DFT results

GGA-PBEsol run on Cs2AgSb (Cmcm) (remark: doubtful) finished: electron band mass = 0.44 mₑ
r2SCAN+D4 run on Ba2 I6 K1 Tl1 (R3, No. 146) finished: heat of formation = -1.90 eV per atom